First-principles data

Compound  Symmetry  System  Functional  Remark  Result
half-monolayer O on Mo(110), (2×1) structure with O in threefold-coordinated hollow sites  -  one impact of a neutral 15 eV Ar atom, incident along the normal, on a line that passes 0.97 Å from Mo 0.1 Å below the top and 1.70 Å from Mo at the top, slab at 0 K, at the moment of the greatest force on the projectile  PBEsol on r2SCAN geometries  not checked against measurements; one trajectory, not a mean  E_pot relative to the resting slab plus the isolated projectile 9.12 eV
c-silicon  -  complex of the chromium interstitial and a substitutional gold impurity (Cr_i–Au_Si), charge -1, spin 2, about Cs symmetry, nucleus: Si with 4 Si at 2.32 to 2.36 Å, 4.83 Å from the atom with the most spin  DFT-HSE06  sensitive to the k-mesh  ∫(ρ↑ − ρ↓) dV over the atom's Voronoi cell 0.025 electrons; s-projected spin magnetization within the atom's PAW sphere 0.006 electrons; l = 1 component of the spin population in the atom's PAW sphere 0.006 electrons; N_d↑ − N_d↓ in the atom's PAW sphere 0.002 electrons
rearranged form of amorphous Si3N4 with F and NH  -  one impact of a neutral 35 eV Ar atom, incident along the normal, aimed at a point 0.1 Å from the middle of the widest gap between the top atoms, on a line that passes 0.24 Å from H 1.7 Å below the top and 0.37 Å from N 2.5 Å below the top, slab at 0 K, at the moment of the greatest force on the projectile  DFT-r2SCAN  not checked against measurements; one trajectory, not a mean; a learned potential made the glass  E_pot relative to the resting slab plus the isolated projectile 11.12 eV
iridium monosilicide  Pnma  diffusion of interstitial phosphorus, P on the Si site with that Si atom displaced, slowest direction, along [001]  PBEsol + harmonic transition-state theory on rescaled r2SCAN geometries and vibrations  not checked against measurements; the lowest interstitial has a host atom off its site, which may take a high barrier to reach; in the undisturbed crystal it would dissolve less, bind to vacancies more strongly and perhaps move faster; one saddle of the network is mostly a move of host atoms, with an assumed prefactor; one hop wasn't confirmed by a DFT saddle, so a barrier may be higher; most of the impurity would be trapped at vacancies, so a measured diffusivity would be lower  log10 of the diffusion coefficient in m²/s at 100 °C -26.6; log10 of the diffusion coefficient in m²/s at 400 °C -17.7; log10 of the diffusion coefficient in m²/s at 800 °C -13.7; Arrhenius activation energy E_a of diffusion at 400 °C 1.46 eV; log10 of the diffusion pre-exponential factor D_0 (m²/s) at 400 °C -6.8
low-cristobalite SiO2(101) with 4.9 single silanol groups per square nanometre  -  reaction O-SiMe2Cl* + O3 → O-SiMeCl(OOOMe)* (oxidant's insertion; following O-H* + SiMe2Cl2 → O-SiMe2Cl* + HCl; the grafted Si is bonded to one O of the surface), A = 1.63 nm² per surface cell  transition-state theory on ωB97M-V//r2SCAN+rVV10  not checked against measurements; one determinant describes ozone poorly  log₁₀ of the rate of crossing the barrier from the gas, per free site, in s⁻¹, at p = 1 Torr and T = 100 °C -15.4; log₁₀ of the rate of crossing the barrier from the gas, per free site, in s⁻¹, at p = 1 Torr and T = 200 °C -11.9; log₁₀ of the rate of crossing the barrier from the gas, per free site, in s⁻¹, at p = 1 Torr and T = 300 °C -9.5; log₁₀ of the rate of crossing the barrier from the gas, per free site, in s⁻¹, at p = 1 Torr and T = 400 °C -7.9
bare cubic TaN(100), distorted  -  reaction Hf(NMe2)3* → Hf(NMe2)2* + NMe2* (further dissociation; following Hf(NMe2)4 → Hf(NMe2)3* + NMe2*; the grafted Hf is bonded to one N of the surface), A = 1.54 nm² per surface cell  rev-vdW-DF2//r2SCAN+rVV10  not checked against measurements; its electronic state is in doubt; the ideal slab's distortion is peculiar to this cell  energy of the products relative to the reactants 0.98 eV; reaction energy to the product, at the best site found 0.67 eV
gas-phase ion-pair formation e⁻ + MnCp(CO)2(NH3) → MnCp(CO)2⁻ + NH3⁺ + e⁻  -  -  PBE0-D3(BJ)//ωB97X-D3(BJ)  not checked against measurements; the double hybrid and the other functionals disagree  minimum energy thermochemically required for the reaction at 0 K 9.62 eV
non-crystalline In–Ga–Zn oxide with [In]:[Ga]:[Zn] = 5:1:6  -  O atom (bonded to 2 In and 2 Zn; to 2 In and 1 Zn without the defect; 2.75 Å from the defect) at an O vacancy holding one H (charge -1; as H on metal; the missing O was bonded to 2 In and 2 Zn; nearest metals Zn at 2.0 Å, In at 2.0 Å, Zn at 2.2 Å, In at 2.4 Å and Zn at 3.1 Å)  LAK on r2SCAN geometries  such values missed their lab check; a learned potential made the glass; it may ionize in a larger cell; metals trap two of the electrons, and in HSE06 such forms are almost never as stable as charge +1  nuclear quadrupole coupling constant C_Q of ¹⁷O 3.11 MHz
isolated Mn adatom on Ir(111) under 3% biaxial tensile strain  -  -  DFT-PBEsol  the same calculation in r2SCAN+rVV10 missed its lab check on metal adatoms  adsorption energy relative to the free atom (negative = bound) -4.421 eV
reaction Rh(EtCp)(cod)* → Rh(EtCp)* + cod* on Rh(111) precovered with 1.3 (EtCp) per nm²  -  1.57 nm² cell, cod: 1,5-cyclooctadiene  harmonic transition-state theory on r2SCAN+rVV10//rev-vdW-DF2  the same calculation in rev-vdW-DF2 missed its lab check on clean surfaces' barriers; any barrier to entering the layer is left out; DFT didn't follow the whole path; the slab's lower magnetic state isn't used; may be too fast, as any rise to the separated fragments isn't counted  log10 of the probability of reaction per impinging gas molecule at 300 °C, provided the layer does not block it -3.5
breaking of the Si-O bond of Si(OH)2F-OH by acid hydrolysis with H3O⁺ as the aqueous etchant  -  explicit solvation by 3 further H2O, 1 mol dm⁻³ etchant, by an associative mechanism  PBE0-D3(BJ)/SMD//B3LYP-D4  this method missed its lab check; probably too high, as the hydronium must stay beside the bond  largest free energy barrier at 25 °C measured from the reactants or any preceding minimum 64.3 kJ mol⁻¹; log10 of the Eyring rate constant per bond (s⁻¹) at 25 °C and 1 M etchant 1.5
monoclinic hafnia  P21/c  complex of nitrogen on the oxygen site and indium on the hafnium site (NO–InHf), S = 1/2 center of charge -1 and roughly C1 symmetry, on the O site coordinated by 3 Hf at 2.08 Å on average  DD-PBE0 on HSE06 geometries  this charge is never the stable one  total spin population on the Hf atoms 0.00 electrons; total spin population on the In atoms 0.00 electrons; total spin population on the N atoms 0.88 electrons; total spin population on the O atoms 0.13 electrons
O-site N in amorphous In-Ga mixed oxide ([In]:[Ga] = 1:5)  -  n-type limit (E_F at the CBM), references ½N2 and ½O2  DFT-HSE06  a learned potential made the glass; not checked against measurements, and a related check on crystals missed; a single hole may be bound too weakly  standard deviation of the defect formation energy across sites (q = 0) 0.22 eV
the aqueous cleavage of the Si-O bond of Si(OH)2F-OSi(OH)3 (a cluster model of SiO2) by acid hydrolysis with H3O⁺  -  no further explicit waters, etchant at 1 mol/L, associative path  ωB97M-V/SMD//B3LYP-D4  this method missed its lab check; with so few waters the separated reactants lie too high, so the etchant seems too reactive  Gibbs energy change ΔG for forming the prereaction complex from the separated reactants at 25 °C -6.4 kJ mol⁻¹; Gibbs free energy of the first transition state (Si-O bond formation and H transfer) relative to the separated reactants at 25 °C 85.7 kJ mol⁻¹; relative Gibbs energy of the intermediate adduct (25 °C, separated reactants taken as zero) 56.1 kJ mol⁻¹; free energy of the second transition state (Si–O bond breaking and hydrogen transfer) with respect to the isolated reactants at 25 °C 73.3 kJ mol⁻¹; ΔG of the product complex vs. separated reactants (25 °C) 42.7 kJ mol⁻¹
bixbyite indium(III) oxide  -  complex of a native oxygen interstitial and tin on the indium site (O_i–Sn_In), charge 0, spin 1/2, on the In site with 6 O at a mean 2.19 Å, about C1 symmetry, nucleus: In with 6 O at 2.13 to 2.31 Å, 3.17 Å from the atom with the most spin  PBEsol on HSE06 geometries  this charge is never the stable one  ¹¹⁵In nuclear quadrupole coupling constant 193 MHz; ∫(ρ↑ − ρ↓) dV over the atom's Voronoi cell -0.002 electrons
Cl_ad on free-standing 1L 2H-WSe2 at ε_biax = −2%  -  -  rev-vdW-DF2  its spin or shape changed in this method; such values missed their lab check  (0/1+) CTL above the VBM -0.52 eV; (0/1+) CTL below the CBM 2.07 eV; vacuum-referenced (+1/0) charge transition level -5.76 eV; (1−/0) CTL above the VBM 0.50 eV; (1−/0) CTL below the CBM 1.05 eV; vacuum-referenced (0/-1) charge transition level -4.74 eV
single Nb atom on suspended single-layer 1H-MoTe2 with one V_Te in the top face  -  -  r2SCAN+rVV10  this method missed its lab check; the top is a crossing of two electronic states  transition-state energy relative to the isolated atom, for passage through the sheet -2.33 eV; E_f of the penetration transition state (μ_Nb = bulk Nb) 4.43 eV; energy relative to an adatom on the pristine sheet at the transition state for passing through -0.17 eV
OAc⁻ + Fe(OAc)2 fragmentation channel of gas-phase Fe(OAc)3⁻  -  -  ωB97M-V//ωB97X-D3(BJ)  not checked against measurements  reaction energy for dissociation at 0 K 2.24 eV
zircon-type hafnium silicate  -  complex of titanium on the hafnium site and fluorine on the oxygen site (TiHf–FO), in the q = +1 charge state  DFT-r2SCAN  such values missed their lab check  O 1s core-electron binding energy shift ΔCEBE referenced to defect-free bulk (initial-state model, mean of 2 atoms at a distance of 3.4 Å from the defect centre) 0.48 eV; O 1s core-electron binding energy shift ΔCEBE referenced to defect-free bulk (initial-state model, mean of 2 atoms at a distance of 3.8 Å from the defect centre) 0.31 eV; initial-state shift in Si 2p core-electron binding energy (ΔCEBE) from its perfect-crystal value, for a single atom 4.0 Å from the defect center 0.36 eV; initial-state shift in O 1s core-electron binding energy (ΔCEBE) from its perfect-crystal value, for a single atom 4.9 Å from the defect center 0.54 eV
a-Ga-Zn-O (cation ratio Ga:Zn = 2:1)  -  O atom (neighbours Ga at 1.87 Å (which has 3 O), Ga at 1.88 Å (5 O), Ga at 1.98 Å (5 O); 3.06 Å from the defect) at an O vacancy (charge 0; the missing O was bonded to 3 Ga; nearest metals Ga at 1.4 Å, Ga at 1.6 Å, Ga at 2.0 Å, Zn at 3.4 Å and Ga at 3.5 Å)  HSE06 ΔSCF on r2SCAN geometries  not checked against measurements; a learned potential made the glass  O 1s binding energy relative to the average for oxygen in the defect-free film -0.55 eV
SiH3Cl adsorbate on a C54-type TiSi2(111) slab with Si termination and 4.4 preadsorbed CH3CH(CH3)O per nm²  -  in-plane cell area 1.36 nm²  rev-vdW-DF2  this method missed its lab check on clean surfaces; the surface itself rearranges; the layer rearranges into a lower form than its reference; an adsorbed state may be short-lived; a pose with a barely broken bond is lower; the search may have missed a lower arrangement of the layer  change in adsorption energy relative to the clean surface (positive = weaker binding) 0.06 eV
reaction EtCpH* → (EtCp)* + H* on Ni/Si-terminated NiSi(111) precovered with 1.9 (EtCp) per nm²  -  1.54 nm² cell, EtCpH: 1-ethylcyclopentadiene  RPBE//rev-vdW-DF2  -  reverse E_a relative to isolated adsorbed products 1.35 eV
Sn(NMe2)4 adsorbed on fluorinated rutile SnO2(110), with 4.7 terminal F and 4.7 bridging F per nm²  -  undissociated, 0.78 molecules/nm²  r2SCAN+rVV10  the gap nearly closes, so it's sensitive to the cell and method; at best metastable, as a reacted form is lower in r2SCAN+rVV10  nonlocal dispersion contribution to the adsorption energy -0.76 eV
amorphous Ga-Zn oxide (Ga:Zn = 1:2)  -  Ga atom (bonded to 4 O; 2.87 Å from the defect) at an O vacancy (charge 0; the missing O was bonded to 2 Ga and 1 Zn; nearest metals Zn at 1.5 Å, Ga at 1.9 Å, Ga at 2.4 Å, Ga at 2.9 Å and Zn at 3.2 Å)  DFT-r2SCAN  such values missed their lab check; a learned potential made the glass; includes a lasting rearrangement of the glass  ⁷¹Ga quadrupole coupling constant (C_Q) 9.1 MHz; electric field gradient asymmetry parameter 0.70
aqueous [As(C2O4)(OH)4]⁻/[As(C2O4)(OH)2]⁻ redox couple (reduction consumes 2 H⁺ and 2 e⁻ and releases 2 H2O)  -  ligand, in any protonation state: oxalate  r2SCAN-D4/SMD//B3LYP-D4 with 12 explicit outer waters  the method's mean absolute error on like measurements is 0.30 V  standard redox potential (vs. SHE) 0.41 V
hexagonal gallium nitride  -  complex of a vacancy on the nitrogen sublattice and lithium on the gallium site (VN–LiGa), charge 0, spin 1/2, about Cs symmetry, nucleus: Ga with 3 N at 1.89 to 1.90 Å, 3.47 Å from the atom with the most spin  DFT-HSE06  this charge is never the stable one; the isotropic part lacks core polarization  Fermi contact term for ⁶⁹Ga 54.3 MHz; Ga-69 dipolar hyperfine constant A_dip (A∥ = A_iso + 2A_dip) 27.7 MHz
Pca2_1 ZrO2:(Y,Gd) with 3.12% Y and 3.12% Gd on the cation sublattice and 1.56% charge-compensating V_O on the O sublattice  -  at zero stress, single quasirandom Zr30YGdO63 supercell without domain walls, tensor axes: 1 long axis, 3 along P (P = 0 in fluorite)  DFT-HSE06  not checked against measurements  piezoelectric strain coefficient d33 -1.5 pm/V; piezoelectric strain coefficient d31 -3.5 pm/V; piezoelectric strain coefficient d32 -2.7 pm/V; piezoelectric strain coefficient d15 -3.8 pm/V; piezoelectric strain coefficient d24 7.3 pm/V; effective thin-film piezoelectric constant d33,f, clamped in plane, along c -3.32 pm/V
amorphous InGaZnO4 of low density (4.75 g/cm³)  -  nearest metal to an H on metal at an O vacancy holding one H (charge +1)  HSE06 ΔSCF on r2SCAN geometries  not checked against measurements; a learned potential made the glass; without the cell's charged background, about 0.2 eV higher per unit of positive charge; some sites include a lasting rearrangement of the glass  Ga 2p core-level shift (CLS) averaged over 13 Ga sites and referenced to the mean Ga binding energy in the defect-free film 0.35 eV; lowest Ga 2p binding energy shift among 13 Ga sites with respect to the Ga average in the defect-free film -0.14 eV; highest Ga 2p core-level shift among 13 Ga sites, relative to the mean Ga 2p binding energy of the defect-free film 1.01 eV
amorphous In-Ga-Zn oxide (In:Ga:Zn = 3:2:1)  -  O atom (neighbours Ga at 1.89 Å (which has 4 O), Zn at 1.93 Å (4 O), In at 2.09 Å (6 O)), defect-free, quenched sample 5, 1 eV broadening, energy scale calibrated to ZnO's measured peak  r2SCAN with half a core hole  not checked against measurements; a learned potential made the glass  maximum cross-section σ_max of the 1st of 4 O K-edge absorption peaks 1.18 Mb; peak absorption cross section at the oxygen K edge (2nd peak out of 4) 0.90 Mb; O K-edge XANES intensity at the top of peak 3 of 4 (as a cross section) 0.79 Mb; oxygen K-edge X-ray absorption cross section at peak 4 of 4 0.81 Mb
second saddle point along the reaction path for Al–P bond rupture by H3PO4 in water-solvated AlCl2(H2O)-PH2 (cluster model for AlP)  -  3 further explicit waters, etchant at 1 mol/L, a path on which the metal first binds the new group; at this point: Al-O forms  B3LYP-D4/C-PCM  the vibrations don't confirm a saddle  Al–P distance to the leaving group 2.560 angstrom; imaginary frequency magnitude 14 cm⁻¹; forming Al–O bond distance 3.130 angstrom; angle between the incoming and leaving groups at the reaction center 81 °
InAlP2:Si (P-4m2, [Si] = 3.4×10²⁰ cm⁻³, 3.12% of In sites)  -  atomically ordered alloy, neutral dopants on a regular lattice, r2SCAN cell of the dopant-free crystal, SOC off  DFT-r2SCAN  the same calculation in HSE06 missed its lab check  rigid-band optical mass m*_opt along c of the undoped crystal at matched electron density 0.318 mₑ; conductivity effective mass perpendicular to c (pristine host, rigid-band model, same electron density) 0.517 mₑ
reaction TiCl4* + Al* → TiCl3* + AlCl* on Al-terminated γ-TiAl(110) precovered with 17.5 Al per nm²  -  in-plane cell area 1.37 nm²  harmonic transition-state theory on rev-vdW-DF2  this method missed its lab check on clean surfaces' barriers; the barrier may be too low, as DFT didn't follow the whole path; DFT didn't follow the whole path; may be too fast, as any rise to the separated fragments isn't counted  log10(k_f/s⁻¹) at 200 °C, per site at unit coverages 10.0; log10(k_f/s⁻¹) at 300 °C, per site at unit coverages 10.6; log10(k_f/s⁻¹) at 400 °C, per site at unit coverages 11.0